Computed values

At the r²SCAN+rVV10 level, AgAu3S2 [R-3m] (remark: has imaginary modes; without LO-TO splitting) shows a highest phonon wavenumber at q = 0 (without LO–TO splitting) of 394 cm-1.
At the r²SCAN+U level, FrNiCoF6 [Imma] (at 300 K) shows a lattice contribution to the thermal conductivity along a within one grain of size 100 nm of 1.4 W m-1 K-1, a lattice contribution to the thermal conductivity along b within one grain of size 100 nm of 1.5 W m-1 K-1 and a c-axis κph within one 100 nm crystallite of 1.4 W m-1 K-1.
At the HSE06+SOC level, holes in Sc2TeSe2 [Immm] shows a Seebeck coefficient at 300 K and a carrier concentration of 1e+18 cm⁻³ of 333 μV/K, a Seebeck coefficient at 300 K and a carrier concentration of 1e+19 cm⁻³ of 153 μV/K, a Seebeck coefficient at 300 K and a carrier concentration of 1e+20 cm⁻³ of 55 μV/K and a Seebeck coefficient at 300 K and a carrier concentration of 1e+21 cm⁻³ of 38 μV/K.
At the r²SCAN+SOC level, electron carriers in α-KYW shows a maximum S²σ/τ at 300 K of 11 ×10¹⁰ W/(m K² s), a maximum S²σ/τ at 600 K of 18 ×10¹⁰ W/(m K² s) and a maximum S²σ/τ at 900 K of 20 ×10¹⁰ W/(m K² s).
At the r²SCAN level, NaCl-type lanthanum monotelluride shows a Tc with μ* = 0.10 of 0.94 K and a Tc with μ* = 0.16 of 0.25 K.
At the r²SCAN level, Mn3Fe2Ge3 [P63/mcm] shows a max. phonon frequency of 318 cm-1, a DOS-weighted average phonon frequency ωav of 183 cm-1, an equivalent Debye temperature for the first phonon frequency moment of 352 K, a largest phonon band gap of 0 cm-1, a zero-point energy correction of 34.1 meV per atom and a constant-volume specific heat capacity at 298 K of 0.376 J/g·K.
According to r²SCAN+U and HSE06, BaVF6 [P-1] has an electronic part of the relative permittivity (εel) of 2.51, a lattice contribution to the static dielectric constant of 7.37, an index of refraction (n) of 1.58, a double refraction of 0.044, a below-gap reflectance of 0.051 and an αe of 8.87 Å³ per formula unit.
At the HSE level, electron carriers in strontium germanate [P-1] shows a Seebeck coefficient at 300 K and a carrier concentration of 1e+18 cm⁻³ of -382 μV/K, a Seebeck coefficient at 300 K and a carrier concentration of 1e+19 cm⁻³ of -194 μV/K and a Seebeck coefficient at 300 K and a carrier concentration of 1e+20 cm⁻³ of -59 μV/K.
At the r²SCAN+U level, Y2Cr2O7 [I41/a] shows a root-mean-square displacement of Y along one axis at 298 K of 0.097 Å, a root-mean-square displacement of Cr along one axis at 298 K of 0.065 Å and a root-mean-square displacement of O along one axis at 298 K of 0.075 Å.
According to r²SCAN, PdSnF6 [R-3] (remark: without LO-TO splitting) has a highest phonon wavenumber at q = 0 (without LO–TO splitting) of 592 cm-1.
According to HSE06+SOC, electrons in NaHg2O2I [P6222] has a Seebeck coefficient at 600 K and a carrier concentration of 1e+18 cm⁻³ of -485 μV/K, a Seebeck coefficient at 600 K and a carrier concentration of 1e+19 cm⁻³ of -290 μV/K and a Seebeck coefficient at 600 K and a carrier concentration of 1e+20 cm⁻³ of -119 μV/K.
At the r²SCAN level, type-II clathrate germanium shows an average linear thermal expansion coefficient at 300 K of 6.5 ppm/°C, an average linear thermal expansion coefficient between 300 and 1000 K of 7.0 ppm/°C, a fully quasi-harmonic thermal expansion coefficient at 300 K of 6.7 ppm/°C, a Gruneisen constant at 300 K of 0.81, a thermal pressure coefficient at 300 K of 1.2 MPa/K and a zero-point volume expansion of 0.37 % of volume. As measured, Ge (cubic, Fd-3m) has a linear thermal expansion coefficient of 6.1 10⁻⁶/K. As measured, Ge (diamond, Fd-3m) has a Grüneisen parameter of 0.77.